DFT results

## CsSbZn in No. 187
LAK results
E_form: -0.53 eV/atom